When the (010) facet of SrAuSbTe3 in P21/m (thickness t = 11.0 Å) is calculated with mTASK, the ionization energy is 4.5 eV.

We ran r2SCAN on Hf substituting for Zr (site 1 of 2) in Zr3W3C5 in Cm (11.1% Hf) and found that its electronic density of states near the Fermi level (within about 0.4 eV) is 0.354 states/eV per atom.